rev-vdW-DF2 gives CC(C)O adsorbed on the Mo (110) facet (remark: some starts fell apart, so it may be short-lived) a net Bader charge on the adsorbate of -2.26 e, a work function change on adsorption (one adsorbate per 1.12 nm²) of 0.22 eV and a highest harmonic wavenumber of the adsorbate of 1124 cm-1.
rev-vdW-DF2 predicts that cyclo[C(CH2CH2)CHCHCHCH] adsorbed on Ru(10-11) has a net Bader charge on the adsorbate of -0.75 e, a work function change on adsorption (one adsorbate per 0.93 nm²) of -1.04 eV and a highest harmonic wavenumber of the adsorbate of 3088 cm-1.
rev-vdW-DF2 gives NbHCp2 adsorbed on Si-terminated NbSi2(10-12) a net Bader charge on the adsorbate of 0.21 e, a work function change on adsorption (one adsorbate per 2.05 nm²) of -0.96 eV and a highest harmonic wavenumber of the adsorbate of 3162 cm-1.
rev-vdW-DF2 gives cyclo[C(CHCH3)CHCHCHCH] adsorbed on Al/Ni-terminated NiAl(110) precovered with 2.1 I per nm² (0.94 nm² cell) a net Bader charge on the adsorbate of -1.29 e, a work function change on adsorption of -0.45 eV and a highest harmonic wavenumber of the adsorbate of 3108 cm-1.
r2SCAN+rVV10 gives atomic chlorine on the bare Ni(100) surface (at an adsorbate coverage of 1.04 per square nanometre) a net Bader charge on the adsorbate of -0.55 e, a work function change on adsorption of -0.06 eV and a magnitude of the adsorbate's Hirshfeld spin moment of 0.08 μB.
r2SCAN+rVV10 predicts that C2H6 adsorbed on the amorphous HfO2 surface carrying 6.7 OH per square nanometre (intact molecule, surface coverage 0.84 nm^-2) (remark: one small patch, and a learned potential made the glass) has a net Bader charge on the adsorbate of -0.02 e and a vacuum level shift on adsorption of 0.03 eV.
rev-vdW-DF2 predicts that CH4 adsorbed on CHC-precovered Rh(111) with 4.0 CHC per nm² (slab cell with a surface area of 1.01 nm²) (remark: the surface itself rearranges) has a net Bader charge on the adsorbate of -0.01 e, a work function change on adsorption of 0.00 eV and a highest harmonic wavenumber of the adsorbate of 3050 cm-1.
r2SCAN+rVV10 gives ZrCl4 adsorbed on the amorphous InGaZnO4 surface carrying 6.9 OH per square nanometre (intact molecule, surface coverage 0.86 nm^-2) (remark: one small patch, and a learned potential made the glass; the surface is metastable, as it has a lower form; a bond of the surface opens) a net Bader charge on the adsorbate of -0.21 e and a vacuum level shift on adsorption of 1.41 eV.